Simulation summary

ErSi on 6H-SiC(000-1) | r2SCAN with HSE06 band edges (remark: this method failed its lab check; 4f levels left out) | electron Schottky barrier: 1.95 eV | hole Schottky barrier: 0.96 eV
hafnium nitride (100)/1L-BiOI junction | r2SCAN+rVV10 | work of adhesion W_adh for rigid separation: 1.009 J/m2 | interlayer spacing at the contact: 3.026 Å | contact work function: 2.247 eV | vacuum-level shift ΔE_vac upon sheet adsorption: 1.706 eV
Fm-3m NbN(100) on R3m MoS2(0001) | r2SCAN+rVV10 | smallest cross-interface atomic separation: 2.68 Å | interface dipole: -1.45 eV
LSO(201̄) covered by hafnium diboride (101̄1) | r2SCAN+rVV10 | smallest cross-interface atomic separation: 2.03 Å | interface dipole: 0.66 eV
crystalline Mo₃Ta on top of amorphous hafnium oxide | r²SCAN (remark: a learned potential made the glass) | electrode work function (WF) after interface cleavage: 3.791 eV | work of adhesion W_ad for rigid separation: 3.024 J/m2
Pd₃Sn(100)/CZTSe(100) Schottky contact | r2SCAN+rVV10 with HSE06 band edges (remark: this method failed a lab check: a barrier's change between two metals on one substrate) | electron Schottky barrier: 0.31 eV | hole Schottky barrier: 0.45 eV
gallium arsenide/Al₀.₇₅Ga₀.₂₅As₀.₅₆₂₅P₀.₄₃₇₅ interface on a (001) GaAs substrate | HSE06 + SOC | E_c(Al₀.₇₅Ga₀.₂₅As₀.₅₆₂₅P₀.₄₃₇₅) - E_c(GaAs): 0.015 eV | E_v(GaAs) - E_v(Al₀.₇₅Ga₀.₂₅As₀.₅₆₂₅P₀.₄₃₇₅): 0.577 eV | calculated energy gap of GaAs: 1.304 eV | calculated energy gap of Al₀.₇₅Ga₀.₂₅As₀.₅₆₂₅P₀.₄₃₇₅: 1.896 eV
tin(IV) fluoride (001)/PbBi₂S₄(001) junction | r2SCAN+rVV10 with HSE06 band edges | E_v(SnF₄) - E_v(PbBi₂S₄): -5.18 eV
Sc₃RuC₄ contact to zinc selenide (110) | r2SCAN with HSE06 band edges (remark: this method failed its lab check) | electron Schottky barrier: 0.11 eV | hole Schottky barrier: 2.18 eV
film of amorphous Al₀.₇Si₀.₃N₁.₁ on 4H-SiC | r2SCAN with hybrid band edges (remark: a learned potential made the glass) | valence-edge offset (barrier for holes): 0.185 eV
film of amorphous Hf₀.₈In₀.₂O₁.₉ on gallium nitride | r2SCAN with hybrid band edges (remark: a learned potential made the glass; this method failed a lab check: barrier for electrons) | conduction-edge offset (barrier for electrons): 0.643 eV
nickel monoaluminide (110) on top of Si-terminated 312 MAX-structured titanium silicon carbide (0001) | r2SCAN+rVV10 | work of separation W_sep: 3.07 J/m2 | work of adhesion (lesser of the work of separation and twice the metal surface energy): 3.07 J/m2 | contact angle (CA): 58 deg | metal–substrate distance: 1.88 Å
silica(100) (P4₁2₁2) covered by rhombohedral barium titanate (112̄0) | r2SCAN+rVV10 | smallest cross-interface atomic separation: 1.61 Å
monoclinic zirconia(111̄) covered by bismuth(011̄2) | r2SCAN+rVV10 (remark: this method failed a lab check: work of separation) | work of separation W_sep: 0.47 J/m2
amorphous Hf0.6Si0.4O1.71N0.19 on 4H-SiC | dielectric-dependent PBE0 (remark: a learned potential made the glass) | calculated E_g of the dielectric: 6.344 eV
copper(I) bromide (110)/gallium phosphide (110) junction | r2SCAN+rVV10 with dielectric-dependent hybrid r2SCAN band edges (remark: not checked against measurements) | E_v(CuBr) - E_v(GaP): -0.37 eV | E_c(CuBr) - E_c(GaP): 0.00 eV